DFT results

Formula	Case	Functional	Remark	Adsorption energy relative to the isolated gas-phase atom (positive = exothermic) [eV]
isolated Fe atom on TiN(111) capped with a complete layer of F on the lattice sites of the next N layer	adsorption only, no surface reaction	r2SCAN+rVV10	this method missed its lab check; rests on an intact structure that is metastable against reacting with the surface; an idealized termination	0.58